Calculated properties

r²SCAN+rVV10 with HSE06 band edges predicts that tetragonal SrS$_{2}$(112)/tetragonal GeO$_{2}$(100) has a VBM of SrS$_{2}$ relative to GeO$_{2}$ of 3.52 eV and a CBM of SrS$_{2}$ relative to GeO$_{2}$ of 2.14 eV. r²SCAN+rVV10 with HSE06 band edges gives α-SnWO$_{4}$(010)/tetragonal SnO$_{2}$(101) a VBM of SnWO$_{4}$ relative to SnO$_{2}$ of 2.66 eV and a CBM of SnWO$_{4}$ relative to SnO$_{2}$ of 1.59 eV. HSE06 with spin–orbit coupling gives In$_{0.5625}$Al$_{0.4375}$As$_{0.9375}$P$_{0.0625}$/Zn$_{0.875}$Mg$_{0.125}$S$_{0.375}$Te$_{0.625}$, coherently strained to (110)-oriented InAs$_{0.3125}$P$_{0.6875}$ a VBM of In$_{0.5625}$Al$_{0.4375}$As$_{0.9375}$P$_{0.0625}$ relative to Zn$_{0.875}$Mg$_{0.125}$S$_{0.375}$Te$_{0.625}$ of 0.201 eV, a theoretical band gap of In$_{0.5625}$Al$_{0.4375}$As$_{0.9375}$P$_{0.0625}$ of 1.19 eV and a theoretical band gap of Zn$_{0.875}$Mg$_{0.125}$S$_{0.375}$Te$_{0.625}$ of 1.77 eV. r²SCAN+rVV10 gives hcp Tl(10-10) on top of rhombohedral Al$_{6}$Ge$_{5}$(10-11) (remark: this method failed a lab check: work of separation) a work of separation of 0.787 J m⁻². r²SCAN+rVV10 gives cubic ThN(111) on top of β-PbF$_{2}$(111) (remark: this method failed a lab check: work of separation) a work of separation of 2.56 J m⁻². r²SCAN+rVV10 predicts that In(101) on PbWO4(101) (scheelite structure) (remark: this method failed a lab check: a work of adhesion's change between two substrates) has a work of separation of 0.420 J m⁻², an interfacial work of adhesion (bounded above by 2γ of the metal) of 0.423 J m⁻² and a contact angle (CA) of 100 deg. r²SCAN+rVV10 with HSE06 band edges predicts that cubic PbSe(110) with an orthorhombic NiGe(101) overlayer (remark: this method failed a lab check: a barrier's change between two metals on one substrate) has a hole injection barrier of 0.308 eV. r²SCAN+rVV10 predicts that orthorhombic Fe$_{3}$Al$_{2}$Si$_{4}$(010) on top of orthorhombic LaYO$_{3}$(001) (remark: this method failed a lab check: work of separation) has a work of separation of 2.33 J m⁻².